First-principles data

NbMoN2 (space group P-6m2) by PBE -> lattice parameter a 2.959 angstrom, unit-cell edge length c 5.503 angstrom
ordered Ta0.5Nb0.5C (space group P-6m2, #187) by PBE -> lattice parameter a 3.712 angstrom, unit-cell edge length c 4.426 angstrom, volumetric mass density 9.364 g/cm3, mean nearest-neighbor separation 2.143 angstrom, shortest interatomic contact 2.143 angstrom